DFT results

Compound  Case  Method  Remark  Copper 2p3/2 electron binding energy below the Fermi level after calibration against a single experimental peak [eV]  Cu 2p3/2 core-level shift with respect to the substrate line [eV]
Cu(111) (clean surface)  surface Cu atom (bonded to 9 Cu, and to Cl and Mo of the adsorbate; 0.1 Å above the adsorbate-free surface's top heavy atom; one of 2 alike) beside the adsorbed product of the step MoCl3* → MoCl2* + Cl* (earlier: MoCl5 dissociates at its bond to Cl, then the fragment gives Cl to the face), coverage 1.14 per nm²  PBEsol ΔSCF on r²SCAN+rVV10 geometries  its lab check passed, but had no case like this; the product may have lower forms  932.61  -0.20